Task: estimate the PBEsol result for Y3AgAl3Ge2 [P-62m].
Answer: B$_{0}$ 88 GPa

Task: estimate the PET-OMat-S (machine-learned potential) result for Ti$_{3}$ZrTa$_{4}$Si$_{4}$ [No. 12].
Answer: B$_{0}$ 160 GPa

Task: estimate the PET-OMAD-S (machine-learned potential) result for PdB [No. 164].
Answer: B$_{0}$ 179 GPa

Q: What does PBEsol give for SnMg$_{6}$O$_{8}$ [No. 225]?
A: The B$_{0}$ is 131 GPa.

Q: What does HSE06 give for Cu$_{2}$ZnY$_{3}$ [No. 123]?
A: The B$_{0}$ is 65 GPa.

Task: estimate the PBEsol result for AuPdRuV [No. 47].
Answer: B$_{0}$ 236 GPa

Task: estimate the PET-OMAD-S (machine-learned potential) result for TaSiC$_{2}$ [No. 186].
Answer: B$_{0}$ 200 GPa

Q: What does HSE06 give for TiMo2CN2 [P3m1]?
A: The B$_{0}$ is 348 GPa.